crystal & system & theory & remark & result \\
\hline
Ga(CH3)3/ZrN(100) (clean surface) & coverage 0.73 × 10¹⁴ cm⁻², molecular state & vdW-DF2 & the same calculation in r2SCAN+rVV10 missed its lab check & adsorbate binding energy E$_{b}$ (more negative = stronger binding) -1.06 eV \\
SiMe3Cl adsorbed on diamond(111), with one H on each top C atom & coverage 1.14 × 10¹⁴ cm⁻², molecular state & r2SCAN+rVV10 & not checked against measurements & adsorbate binding energy E$_{b}$ (more negative = stronger binding) -0.34 eV \\
MgCp2 adsorbed on Si0.5Ge0.5(100), with OH on each dimer's Si and H on its Ge, on alternate sides of the row & coverage 0.82 × 10¹⁴ cm⁻², molecular state & rev-vdW-DF2//r2SCAN+rVV10 & not checked against measurements; one random arrangement of the alloy & adsorbate binding energy E$_{b}$ (more negative = stronger binding) -0.74 eV \\
Si$_{2}$H$_{6}$ adsorbed on Mo(321) already carrying 3.0 (CH$_{3}$)$_{3}$CN adsorbates per square nanometre & supercell area of 1.67 nm² & r2SCAN+rVV10//rev-vdW-DF2 & the same calculation in rev-vdW-DF2 missed its lab check on clean surfaces; an adsorbed state may be short-lived; only a state on top of the layer, and a chemisorbed one may have been missed; it may split as it lands; the layer has a lower arrangement that the search missed & adsorption energy ΔE$_{ads}$ (exothermic negative) -0.37 eV \\
pyrrole adsorbed on bare monoclinic HfO2(-111) & coverage 0.76 per nm², intact & r2SCAN+rVV10 & - & adsorbate binding energy E$_{b}$ (more negative = stronger binding) -1.34 eV \\
trifluoroacetylacetone (enol) adsorbed on bare monoclinic ZrO2(-111) & coverage 0.75 × 10¹⁴ cm⁻², molecular state & rev-vdW-DF2//r2SCAN+rVV10 & not checked against measurements; at best metastable, as a reacted form is lower in r2SCAN+rVV10 & adsorbate binding energy E$_{b}$ (more negative = stronger binding) -1.85 eV \\
SiH2Cl2 adsorbed on Si-terminated TaSi2(10-12) precovered with 15.7 F per nm² & 1.53 nm² cell & rev-vdW-DF2 & this method missed its lab check on clean surfaces; the surface itself rearranges; the layer rearranges into a lower form than its reference; it may split as it lands; the search may have missed a lower arrangement of the layer; may include a further rebuilding of the surface & adsorption energy ΔE$_{ads}$ (exothermic negative) -0.34 eV \\
trisilylamine adsorbed on fluorinated rutile SnO2(110), with 4.7 terminal F and 4.7 bridging F per nm² & coverage 0.78 × 10¹⁴ cm⁻², molecular state & RPBE-D3//r2SCAN+rVV10 & not checked against measurements; the gap nearly closes, so it's sensitive to the cell and method; depends on the slab's thickness; at best metastable, as a reacted form is lower in r2SCAN+rVV10 & adsorbate binding energy E$_{b}$ (more negative = stronger binding) -0.62 eV \\